Simulation summary

When Al substituting for In in InGa3P2Sb2 in C2 (1 in 4) is calculated with DFT-r2SCAN, the a is 13.00 Å, the cell length b is 5.882 Å, the lattice parameter c is 5.889 Å, the average distance from the dopant site to its 4 nearest neighbors is 2.540 Å and the relative change in volume per atom is -1.228 %.

We ran DFT-PBEsol on Fe substituting for Mn in L12 MnPt₃ in Pm-3m, No. 221 (1 out of 8) and found that its a is 3.872 Å, its average distance from the dopant site to its 12 nearest neighbors is 2.725 Å and its relative change in volume per atom is -0.059 %.

We ran DFT-HSE06 on ordered Cd₀.₅Zn₀.₅Te in Pmc2₁, No. 26 and found that its a is 4.466 Å, its cell length b is 7.788 Å, its lattice parameter c is 7.365 Å, its ρ_calc is 5.614 g/cm³, its ⟨dNN⟩ is 2.706 Å and its shortest nearest-neighbor distance is 2.660 Å.

We ran DFT-r2SCAN on LaCo₂B₂ in I4/mmm, No. 139 and found that its a is 3.583 Å and its lattice parameter c is 10.26 Å. When LaCo2B2 (I4/mmm) is measured, a = 3.619 Å (298 K).